Computed values

formula & space group & system & method & remark & result \\
\hline
hexagonal ScZrPd$_4$Ga$_2$ & P$\bar{6}$m2 & neutral Zr self-interstitial, 32-site supercell, all Δμ = 0 relative to the elemental phases & MS1 & doubtful: it includes the strain energy of another functional's geometry & formation energy 0.40 eV \\
trigonal YAgSe$_2$ & P$\bar{3}$m1 & (11$\bar{2}$0) surface plane, 12.1 Å slab & GGA-PBEsol & - & surface energy 0.67 J/m² \\
monoclinic La$_4$SnAsS$_2$ & P2/m & P on the As site, sublattice concentration 1/4 & GGA-PBEsol & - & substitution energy -0.05 eV \\
hexagonal Ta$_4$AuSiC$_2$ & P$\bar{6}$m2 & Cu on the Au site, sublattice concentration 1/4 & HSE & - & substitution energy 0.78 eV \\